crystal & space group & case & theory & remark & specific surface energy [J/m^2] & lab value \\
\hline
Ba2NdSbO6 & R-3 & (01-12) surface & r²SCAN & - & 1.05 & - \\
AlPtPa (210) & F4̄3m, cubic & - & r²SCAN & - & 1.42 & - \\
VZnBiCaO₆ (201̄) & P2₁/m, monoclinic & - & r²SCAN & - & 0.60 & - \\
Pt₈V (301) & I4/mmm, tetragonal & - & PBEsol & - & 2.00 & - \\
Rh₃Ni₂Ta₁₀ (110) & Pnnm, orthorhombic & spin-unpolarized & r²SCAN & - & 2.78 & - \\
BiCsTe₂ (101̄7) & R3̄m, rhombohedral & - & r2SCAN+rVV10 & - & 0.33 & - \\
Ti₂NaO₃ (0001) & P3̄m1, trigonal & - & r²SCAN & - & 0.78 & - \\
cubic perovskite PaRbO₃ (100) & - & - & r2SCAN+rVV10 & - & 1.18 & - \\
Ni₆NbTi (001) & Pmm2, orthorhombic & spin-unpolarized & r²SCAN & - & 2.37 & - \\
CuTiO₃ (copper(II) titanate) & Imm2, orthorhombic & (310) face & r2SCAN+U & - & 1.19 & - \\
Al₂Hf (110) & Fd3̄m, cubic & - & r²SCAN & - & 1.80 & - \\
WOs3Ir3 & P63/m & (21-31) surface & r²SCAN & - & 3.48 & - \\
NaPd3Ge2 & Imma & (121) surface & r²SCAN & - & 1.03 & - \\
Ta4CN3 & P63/mmc & (10-10) surface & PBEsol & - & 2.91 & - \\
Zr₂CoN₂Se₂ (0001) & R3̄m, rhombohedral & - & r²SCAN & may be polar & 0.86 & - \\
Co₃Ta₃Sb₄ (310) & I4̄3d, cubic & spin-unpolarized & r2SCAN+rVV10 & may be polar & 1.59 & - \\
BiPt2P7F24 & R3m & (10-14) surface & r2SCAN+rVV10 & - & 0.15 & - \\
Fe₂O₃ (diiron trioxide) & Pbcn, orthorhombic & (100) face & r²SCAN & - & 0.97 & Fe2O3 (haematite, R-3c): mean surface energy 1.357 J/m² (surface free energy in vacuo) \\
Zr₂RbS₄ (001) & P2₁/m, monoclinic & - & r²SCAN & - & 0.28 & - \\
Ir₃Ni₃Ca₂Sr (001) & P2, monoclinic & spin-unpolarized & r²SCAN & - & 1.07 & - \\
Co₃Se₄ (tricobalt tetraselenide) & P3̄m1, trigonal & (0001) face & r2SCAN+rVV10 & - & 0.29 & - \\
LiZn10GaGe8Se16S12 & C2 & (10-1) surface & r2SCAN+rVV10 & - & 0.54 & - \\
Al₄W (111̄) & Cm, monoclinic & - & r²SCAN & - & 1.58 & - \\
Zr₃₁N₃₂ (100) & Pm3̄m, cubic & - & r²SCAN & - & 1.51 & - \\